Calculated properties

* InAlP2:Ge (P-4m2, [Ge] = 6.8×10²⁰ cm⁻³, 6.25% of In sites), ordered alloy, periodically repeated neutral dopants, lattice constants fixed at the undoped r2SCAN values, no SOC: LAK on r2SCAN geometries (remark: not checked against measurements) Ge character at the bottom of the conduction band 5.5 %, energy of the minority-spin conduction band edge relative to the majority-spin edge 0.031 eV